DFT results

## FeLa2LiO6 [R-3, #148], S at the O position (SO), 16.7% S substitution
BEEF-vdW results
remark: not the ground state
net spin magnetisation per cell: 3 μ_B
max. atomic spin moment ms: 2.382 μ_B

## indium monoselenide, film with its surfaces parallel to the (001) planes, t ≈ 9 Å, outermost In atoms replaced with Pb
HSE results
workfunction: 3.25 eV

## IrSiTe [P2_1/c, #14], (100)-oriented surface, thickness t = 5.8 Å
HSE results
valence band maximum below the vacuum level: 5.68 eV

## Cd4ZnS5 [R3m]
r2SCAN+D4+SOC results
hole effective mass (harmonic mean over directions): 0.444 m₀